Q: What does DFT-r2SCAN give for a (001) film of Al2Cu (about 13 Å thick ({111} on the underlying cubic axes), with Ni for the outermost Cu)?
A: The work function is 4.45 eV.

Q: What does DFT-r2SCAN give for a neutral H interstitial (Hᵢ) in ordered Hf₀.₇₅Ti₀.₂₅O₂ (space group I4̄2m, no. 121) (24-atom supercell) (remark: doubtful)?
A: The net spin moment of the cell is 0.180 μB and the largest spin moment on one atom is 0.392 μB.

Task: estimate the DFT-r2SCAN result for a neutral Ti monovacancy (V_{Ti}) in ordered Hf₀.₅Ti₀.₅Si₂ (space group F222, no. 22) (vs. pure elements, 36 atoms/cell) (remark: doubtful: it includes the strain energy of another functional's geometry).
Answer: defect formation energy 4.35 eV

Q: What does PBE+D3(BJ) give for a Bi dopant on a Te site (Bi_{Te}) in PtSTe (space group P3m1, no. 156) (1 of 9 replaced)?
A: The density of states within about 0.4 eV of the Fermi level is 0.257 states/eV per atom.

Task: estimate the DFT-PBEsol result for Fe₂CoNi (space group Pmmm, no. 47).
Answer: density of states within about 0.2 eV of the Fermi level 1.072 states/eV per atom, mean Fermi velocity 2.857 10⁵ m/s, spin polarisation near the Fermi level -38.51 % and largest spin moment on one atom 2.467 μB

Task: estimate the DFT-PBEsol result for a neutral Lu monovacancy (V_{Lu}) in zircon-type LuPO₄ (space group I4₁/amd, no. 141) (vs. pure elements, 36 atoms/cell).
Answer: defect formation energy 15.35 eV

Q: What does HSE06@PBE give for an atomically thin sheet of ordered SnS₁.₅Se₀.₅ (space group C2/m, no. 12) (2L)?
A: The ionization energy is 6.64 eV.

Q: What does DFT-PBE give for Bi₄PO₄Cl (space group C2/m, no. 12)?
A: The energy of formation is -0.90 eV/atom.